Relaxed structures from a DFT study of S on Zn's site at the S core of the 30° Shockley partial in ZnS (F-43m)

They can include metastable forms and reference structures, such as a clean host or a free molecule. Learned potentials proposed many of the starting structures, and made any amorphous part.

The host after the guest has left (288 S and 288 Zn atoms), relaxed in r2SCAN:
576
Lattice="20.4859 -18.6917 0.9476 19.2474 18.6917 -1.1336 0 0 15.2456" pbc="T T T"
S 10.459 8.931 -0.538
S 23.718 8.961 -0.452
Zn 25.906 9.772 -0.545
S 12.689 12.05 -0.457
S 25.897 12.077 -0.515
S 14.931 5.83 -0.382
S 21.564 5.84 -0.361
Zn 17.128 6.601 -0.354
Zn 23.741 6.646 -0.428
S 17.109 8.94 -0.395
Zn 12.67 9.692 -0.45
Zn 19.31 9.724 -0.397
S 19.314 12.057 -0.384
Zn 14.909 12.812 -0.39
Zn 21.52 12.857 -0.42
S 21.546 15.184 -0.359
Zn 21.624 3.515 -0.272
Zn 17.177 15.949 -0.313
S 24.026 -0.401 -0.071
Zn 13.035 0.372 -0.068
Zn 19.61 0.396 -0.087
Zn 26.153 0.444 -0.104
S 15.379 -3.496 0.131
S 22.005 -3.498 0.091
Zn 17.555 -2.714 0.077
Zn 24.199 -2.741 0.119
S 26.526 -6.597 0.246
S 28.747 -3.442 0.223
S 13.252 -6.611 0.316
Zn 28.736 -5.831 0.318
Zn 10.979 -2.714 0.252
Zn 8.852 -5.825 0.515
Zn 30.987 -2.771 0.538
S 8.818 -3.535 0.552
S 35.436 -3.532 0.62
Zn 4.514 -2.69 0.702
S 37.765 -0.4 0.747
S 4.581 -0.362 0.817
S 31.176 -0.392 0.799
Zn 35.602 0.398 0.793
Zn 2.426 0.414 0.903
S 35.748 2.727 0.975
Zn 4.856 3.51 1.108
Zn 31.473 3.614 1.105
S 31.452 5.907 1.168
Zn 29.252 0.634 1.314
S 29.258 2.879 1.343
Zn 7.132 6.588 1.3
Zn 27.027 6.698 1.345
S 9.412 2.675 1.37
S 11.587 5.809 1.446
S 27.018 8.997 1.35
Zn 24.809 12.874 1.401
Zn 11.62 3.445 1.517
S 24.861 5.862 1.475
Zn 13.791 6.578 1.512
Zn 20.443 6.62 1.542
S 13.786 8.931 1.464
S 20.418 8.948 1.508
Zn 15.993 9.702 1.508
Zn 22.612 9.747 1.459
S 16.008 12.046 1.515
S 22.608 12.068 1.479
Zn 18.219 12.831 1.526
Zn 9.656 0.313 1.628
S 16.137 2.726 1.631
S 22.744 2.721 1.642
Zn 18.321 3.502 1.647
Zn 24.892 3.55 1.556
S 18.254 5.835 1.559
S 18.255 15.168 1.586
Zn 20.472 15.972 1.557
S 20.731 -0.394 1.833
S 27.325 -0.382 1.831
Zn 16.315 0.395 1.816
Zn 22.895 0.398 1.818
S 14.155 -0.387 1.859
S 23.097 -15.938 2.032
S 18.681 -3.495 1.991
S 25.357 -3.491 2.044
Zn 14.252 -2.711 2.031
Zn 20.867 -2.726 1.984
Zn 18.716 -15.163 2.055
S 18.767 -12.83 2.123
S 25.386 -12.829 2.141
Zn 20.981 -12.049 2.108
S 20.99 -9.71 2.121
Zn 23.2 -8.947 2.14
S 16.551 -6.6 2.124
S 23.187 -6.6 2.096
Zn 18.743 -5.824 2.08
Zn 25.393 -5.85 2.141
Zn 27.563 -2.752 2.092
Zn 14.413 -12.016 2.198
S 14.388 -9.705 2.226
S 27.628 -9.738 2.219
Zn 16.585 -8.921 2.152
S 29.848 -6.605 2.241
Zn 12.139 -5.823 2.226
S 12.093 -3.52 2.153
Zn 29.839 -8.979 2.303
Zn 9.973 -8.922 2.367
S 9.954 -6.622 2.401
Zn 32.073 -5.876 2.392
S 32.107 -3.511 2.446
Zn 34.35 -2.761 2.528
Zn 7.771 -2.701 2.488
S 5.564 -3.505 2.595
S 34.479 -0.412 2.688
Zn 5.692 0.425 2.727
Zn 32.351 0.438 2.728
Zn 38.877 0.405 2.662
S 1.308 -0.382 2.798
S 7.805 -0.411 2.796
Zn 34.701 3.541 2.89
S 32.485 2.747 2.994
S 5.957 2.756 3.023
Zn 30.354 6.69 3.088
Zn 8.226 3.454 3.212
S 8.234 5.82 3.221
S 28.149 5.931 3.239
Zn 28.122 3.647 3.261
Zn 10.455 6.559 3.339
S 10.46 8.931 3.275
Zn 25.906 9.772 3.266
S 25.895 12.077 3.296
S 14.925 5.827 3.431
Zn 23.741 6.645 3.384
S 17.105 8.937 3.417
S 23.718 8.961 3.359
Zn 12.671 9.69 3.363
Zn 19.307 9.722 3.415
S 12.689 12.049 3.355
S 19.312 12.055 3.428
Zn 14.909 12.81 3.421
Zn 21.518 12.854 3.393
S 12.793 2.709 3.456
S 26.013 2.748 3.467
Zn 14.983 3.484 3.52
Zn 21.623 3.514 3.539
S 21.563 5.839 3.45
Zn 17.123 6.598 3.458
S 21.541 15.181 3.452
Zn 17.176 15.949 3.498
S 19.451 2.722 3.565
S 10.893 -0.431 3.684
S 17.437 -0.387 3.736
S 24.025 -0.402 3.74
Zn 19.606 0.394 3.724
Zn 26.152 0.444 3.708
Zn 13.014 0.382 3.761
Zn 22.014 -15.165 3.943
S 15.377 -3.496 3.941
S 22.004 -3.498 3.902
Zn 17.553 -2.715 3.888
Zn 24.198 -2.742 3.93
S 19.787 -15.951 3.955
S 22.071 -12.823 4.012
Zn 24.295 -12.065 4.049
Zn 17.687 -12.039 4.035
Zn 19.886 -8.935 4.026
S 19.86 -6.601 3.99
Zn 15.434 -5.816 4.03
Zn 22.059 -5.838 3.994
S 28.747 -3.443 4.035
S 15.48 -12.829 4.094
S 17.682 -9.711 4.054
S 24.309 -9.713 4.052
Zn 26.527 -8.968 4.121
Zn 13.283 -8.92 4.139
S 13.251 -6.612 4.124
S 26.527 -6.601 4.06
Zn 28.735 -5.832 4.13
Zn 10.983 -2.706 4.073
S 11.084 -9.701 4.257
Zn 8.852 -5.835 4.324
Zn 30.987 -2.772 4.35
S 8.827 -3.543 4.375
S 35.435 -3.534 4.432
Zn 4.509 -2.696 4.52
S 4.571 -0.37 4.628
S 31.176 -0.392 4.611
S 37.764 -0.4 4.558
Zn 35.602 0.398 4.605
Zn 2.419 0.414 4.716
S 35.748 2.727 4.787
Zn 9.008 0.286 4.851
Zn 4.862 3.5 4.94
Zn 31.472 3.613 4.916
S 31.451 5.907 4.979
Zn 29.251 0.633 5.125
S 9.338 2.654 5.117
Zn 7.139 6.567 5.136
S 29.258 2.878 5.154
Zn 27.027 6.695 5.156
S 27.017 8.994 5.16
Zn 24.802 12.862 5.215
Zn 11.574 3.378 5.326
S 11.569 5.767 5.256
S 24.86 5.86 5.286
Zn 13.77 6.557 5.325
S 13.778 8.916 5.275
S 20.414 8.943 5.319
Zn 15.985 9.693 5.32
Zn 22.608 9.74 5.271
S 16.004 12.039 5.327
S 22.601 12.059 5.291
Zn 18.215 12.827 5.337
S 16.133 2.722 5.442
Zn 24.891 3.548 5.367
S 18.251 5.831 5.37
Zn 20.44 6.615 5.354
S 18.251 15.164 5.397
Zn 20.469 15.969 5.369
S 22.743 2.72 5.453
Zn 18.315 3.498 5.459
S 20.73 -0.395 5.643
S 27.325 -0.383 5.642
Zn 16.304 0.39 5.627
Zn 22.894 0.397 5.628
S 14.147 -0.391 5.67
S 23.098 -15.94 5.846
S 18.679 -3.495 5.802
Zn 14.245 -2.713 5.841
Zn 20.865 -2.727 5.795
Zn 18.716 -15.163 5.867
S 18.767 -12.83 5.935
Zn 20.981 -12.05 5.92
S 20.989 -9.71 5.933
S 16.549 -6.6 5.935
S 23.186 -6.601 5.908
Zn 18.741 -5.825 5.891
S 25.356 -3.492 5.856
Zn 27.563 -2.753 5.903
S 25.389 -12.838 5.959
Zn 14.412 -12.016 6.009
S 27.63 -9.752 6.038
S 14.387 -9.705 6.036
Zn 16.584 -8.921 5.963
Zn 23.2 -8.948 5.953
Zn 25.393 -5.851 5.953
Zn 12.137 -5.824 6.035
S 12.091 -3.526 5.968
Zn 29.837 -8.983 6.116
S 29.847 -6.608 6.053
Zn 9.973 -8.928 6.176
S 9.954 -6.63 6.21
Zn 32.071 -5.879 6.204
S 32.107 -3.513 6.258
Zn 34.349 -2.762 6.34
Zn 7.753 -2.692 6.303
S 5.552 -3.524 6.409
S 34.478 -0.412 6.499
Zn 32.351 0.438 6.539
Zn 38.874 0.403 6.473
S 1.305 -0.385 6.609
S 7.818 -0.449 6.611
Zn 5.726 0.359 6.552
Zn 34.7 3.541 6.702
S 5.952 2.715 6.845
S 32.484 2.747 6.806
Zn 30.354 6.688 6.899
Zn 8.232 3.34 7.043
S 8.24 5.753 7.043
Zn 28.121 3.645 7.072
S 28.148 5.929 7.05
Zn 10.444 6.541 7.145
S 10.456 8.918 7.084
Zn 25.903 9.762 7.077
S 25.891 12.064 7.107
S 14.92 5.817 7.24
Zn 23.739 6.64 7.195
S 17.102 8.932 7.228
S 23.714 8.955 7.171
Zn 12.666 9.683 7.173
Zn 19.303 9.718 7.226
S 12.687 12.044 7.166
S 19.308 12.051 7.239
Zn 14.906 12.808 7.232
Zn 21.514 12.85 7.204
S 12.778 2.684 7.263
S 26.012 2.747 7.278
Zn 14.961 3.47 7.324
S 21.561 5.836 7.261
Zn 17.117 6.592 7.268
S 21.534 15.175 7.264
Zn 17.174 15.947 7.31
S 19.45 2.721 7.375
Zn 21.621 3.511 7.35
S 17.437 -0.388 7.544
Zn 19.605 0.393 7.534
Zn 26.152 0.443 7.519
S 10.89 -0.483 7.557
S 24.024 -0.402 7.551
Zn 12.976 0.333 7.581
S 22.003 -3.499 7.713
Zn 17.549 -2.716 7.699
Zn 24.197 -2.742 7.741
S 19.786 -15.952 7.767
Zn 22.014 -15.167 7.756
S 22.07 -12.825 7.824
Zn 17.686 -12.04 7.846
Zn 19.884 -8.936 7.838
S 19.859 -6.601 7.801
Zn 15.431 -5.816 7.841
Zn 22.058 -5.839 7.805
S 15.374 -3.497 7.752
S 28.747 -3.444 7.847
S 15.479 -12.829 7.906
Zn 24.294 -12.067 7.862
S 17.681 -9.712 7.865
S 24.308 -9.715 7.864
Zn 26.527 -8.971 7.933
Zn 13.281 -8.922 7.95
S 13.249 -6.615 7.936
S 26.526 -6.603 7.872
Zn 28.735 -5.833 7.942
Zn 10.992 -2.71 7.911
S 11.083 -9.704 8.069
Zn 8.849 -5.849 8.134
S 8.83 -3.568 8.176
S 35.434 -3.536 8.243
Zn 30.986 -2.773 8.161
Zn 4.503 -2.705 8.332
S 4.559 -0.381 8.447
S 31.176 -0.393 8.422
S 37.763 -0.402 8.37
Zn 35.601 0.397 8.416
Zn 2.416 0.411 8.527
S 35.747 2.727 8.598
Zn 4.864 3.495 8.746
Zn 31.472 3.613 8.728
S 31.45 5.906 8.791
Zn 29.251 0.633 8.937
Zn 7.145 6.554 8.934
S 9.405 2.649 8.989
S 29.257 2.877 8.966
Zn 27.026 6.692 8.968
S 27.016 8.99 8.973
Zn 24.8 12.856 9.024
Zn 11.608 3.423 9.136
S 11.583 5.794 9.068
S 24.859 5.858 9.097
Zn 13.784 6.569 9.135
S 13.782 8.924 9.087
S 20.412 8.942 9.13
Zn 15.989 9.697 9.131
Zn 22.606 9.738 9.082
S 16.005 12.042 9.138
S 22.598 12.056 9.102
Zn 18.216 12.828 9.149
S 16.132 2.723 9.248
Zn 24.891 3.546 9.179
S 18.25 5.831 9.18
Zn 20.439 6.615 9.164
S 18.251 15.165 9.209
Zn 20.468 15.969 9.18
Zn 9.594 0.267 9.257
S 22.743 2.719 9.264
Zn 18.314 3.498 9.267
Zn 16.319 0.393 9.44
Zn 22.895 0.396 9.439
S 14.17 -0.397 9.486
S 20.731 -0.395 9.453
S 27.324 -0.383 9.453
S 18.68 -3.496 9.612
Zn 20.865 -2.727 9.605
S 23.098 -15.942 9.659
Zn 18.715 -15.163 9.679
S 18.766 -12.83 9.746
Zn 20.98 -12.05 9.731
S 20.988 -9.71 9.744
S 16.548 -6.601 9.745
S 23.185 -6.601 9.719
Zn 18.74 -5.825 9.702
S 25.356 -3.492 9.667
Zn 27.562 -2.753 9.714
Zn 14.253 -2.715 9.659
S 25.389 -12.842 9.768
Zn 14.411 -12.017 9.821
S 27.631 -9.761 9.846
S 14.385 -9.706 9.848
Zn 16.583 -8.922 9.774
Zn 23.199 -8.948 9.763
Zn 25.392 -5.851 9.764
S 12.105 -3.545 9.797
Zn 29.837 -8.987 9.924
S 29.847 -6.612 9.864
Zn 12.139 -5.842 9.855
Zn 9.972 -8.934 9.989
S 9.953 -6.637 10.024
Zn 32.071 -5.88 10.014
S 32.106 -3.515 10.069
Zn 7.748 -2.709 10.078
S 5.548 -3.533 10.219
Zn 34.349 -2.763 10.151
S 34.479 -0.413 10.311
Zn 5.737 0.387 10.336
Zn 38.874 0.404 10.285
S 7.798 -0.479 10.417
S 1.303 -0.385 10.423
Zn 32.351 0.437 10.351
Zn 34.7 3.541 10.513
S 32.484 2.746 10.617
S 5.969 2.73 10.653
Zn 30.354 6.689 10.713
Zn 8.247 3.376 10.858
Zn 28.121 3.645 10.884
S 8.244 5.772 10.858
S 28.148 5.929 10.863
S 10.458 8.926 10.897
Zn 25.904 9.764 10.889
S 25.894 12.067 10.919
Zn 10.451 6.552 10.957
Zn 23.74 6.642 11.006
S 17.106 8.936 11.039
S 23.716 8.957 10.982
Zn 12.669 9.688 10.985
Zn 19.307 9.721 11.037
S 12.688 12.048 10.978
Zn 14.908 12.81 11.044
Zn 21.516 12.854 11.015
S 12.796 2.703 11.079
S 26.012 2.748 11.09
Zn 14.982 3.48 11.137
S 14.927 5.825 11.052
S 21.562 5.837 11.072
Zn 17.124 6.597 11.08
S 19.311 12.054 11.05
S 21.539 15.18 11.074
Zn 17.176 15.948 11.122
S 19.451 2.722 11.185
Zn 21.623 3.513 11.161
Zn 19.613 0.395 11.347
Zn 26.152 0.443 11.33
S 10.894 -0.436 11.365
S 17.447 -0.388 11.358
S 24.024 -0.401 11.362
Zn 13.017 0.364 11.37
S 22.003 -3.498 11.524
Zn 17.556 -2.716 11.512
S 19.786 -15.952 11.578
Zn 22.014 -15.167 11.566
S 22.07 -12.825 11.634
Zn 19.884 -8.935 11.648
S 19.859 -6.601 11.612
Zn 22.058 -5.838 11.615
S 15.383 -3.501 11.568
Zn 24.197 -2.741 11.552
S 15.478 -12.83 11.717
Zn 24.295 -12.067 11.669
Zn 17.686 -12.039 11.657
S 17.681 -9.712 11.677
S 24.308 -9.715 11.673
Zn 26.528 -8.973 11.739
S 26.527 -6.605 11.681
Zn 15.435 -5.82 11.654
S 28.746 -3.445 11.657
Zn 10.977 -2.715 11.687
Zn 13.283 -8.927 11.765
S 13.254 -6.62 11.755
Zn 28.735 -5.834 11.751
S 11.083 -9.704 11.884
Zn 8.853 -5.845 11.945
S 8.825 -3.561 11.979
Zn 30.986 -2.773 11.972
S 35.435 -3.534 12.055
Zn 4.507 -2.696 12.136
S 4.572 -0.371 12.245
S 31.176 -0.393 12.234
S 37.764 -0.401 12.184
Zn 35.602 0.397 12.228
Zn 2.425 0.412 12.335
S 35.747 2.727 12.409
Zn 31.472 3.613 12.54
Zn 4.867 3.5 12.551
S 31.451 5.907 12.604
Zn 29.252 0.634 12.748
Zn 7.142 6.565 12.746
S 9.41 2.663 12.807
S 29.258 2.878 12.778
Zn 27.027 6.696 12.78
S 27.017 8.995 12.785
Zn 24.802 12.862 12.834
S 11.586 5.8 12.881
S 24.861 5.861 12.909
Zn 13.789 6.575 12.946
S 13.785 8.929 12.898
S 20.416 8.945 12.942
Zn 15.993 9.701 12.942
Zn 22.609 9.742 12.893
S 16.007 12.045 12.95
S 22.602 12.06 12.913
Zn 11.618 3.431 12.952
Zn 24.892 3.549 12.991
S 18.255 5.834 12.992
Zn 20.443 6.618 12.976
Zn 18.219 12.83 12.96
S 18.255 15.168 13.021
Zn 20.473 15.971 12.991
Zn 9.553 0.294 13.078
S 16.139 2.726 13.063
S 22.743 2.721 13.076
Zn 18.322 3.501 13.08
Zn 16.324 0.396 13.247
S 14.169 -0.392 13.285
S 20.733 -0.393 13.268
S 27.324 -0.382 13.265
Zn 22.897 0.398 13.252
S 18.683 -3.495 13.427
Zn 20.868 -2.726 13.418
S 23.102 -15.94 13.468
Zn 18.715 -15.163 13.489
Zn 20.979 -12.049 13.54
S 23.186 -6.599 13.529
Zn 18.743 -5.825 13.515
S 25.356 -3.491 13.477
Zn 27.563 -2.752 13.525
Zn 14.255 -2.714 13.465
S 18.766 -12.83 13.557
S 25.39 -12.837 13.578
Zn 14.412 -12.018 13.634
S 20.988 -9.71 13.554
Zn 16.585 -8.922 13.587
Zn 23.198 -8.946 13.572
S 16.552 -6.601 13.56
Zn 25.392 -5.849 13.572
S 12.095 -3.525 13.59
S 27.631 -9.753 13.657
S 14.388 -9.707 13.663
Zn 29.838 -8.981 13.735
S 29.848 -6.607 13.675
Zn 12.137 -5.828 13.661
Zn 9.973 -8.924 13.803
S 9.953 -6.625 13.84
Zn 32.072 -5.877 13.826
S 32.107 -3.512 13.88
Zn 7.746 -2.699 13.877
S 5.549 -3.524 14.027
Zn 34.349 -2.761 13.963
S 34.479 -0.412 14.123
Zn 5.734 0.394 14.138
Zn 38.879 0.404 14.096
S 1.311 -0.382 14.234
Zn 32.351 0.438 14.162
S 7.793 -0.474 14.267
Zn 34.7 3.541 14.325
S 32.485 2.747 14.429
S 5.968 2.737 14.463
Zn 30.354 6.691 14.523
Zn 8.244 3.386 14.672
Zn 28.122 3.647 14.696
S 8.243 5.78 14.668
S 28.149 5.932 14.674
Zn 10.451 6.559 14.768
S 12.802 2.709 14.893
S 26.013 2.749 14.901
S 19.452 2.724 14.999
Zn 14.989 3.486 14.951
S 10.912 -0.434 15.123
S 17.441 -0.386 15.171
S 19.787 -15.952 15.389
Zn 22.013 -15.165 15.373
S 22.069 -12.823 15.444
S 19.861 -6.601 15.424
Zn 22.06 -5.838 15.428
S 15.48 -12.83 15.529
Zn 24.291 -12.062 15.477
Zn 17.687 -12.04 15.469
S 17.683 -9.712 15.489
S 24.307 -9.71 15.483
Zn 26.525 -8.963 15.547
Zn 19.886 -8.935 15.46
Zn 15.435 -5.816 15.465
Zn 13.283 -8.92 15.575
S 11.084 -9.7 15.695
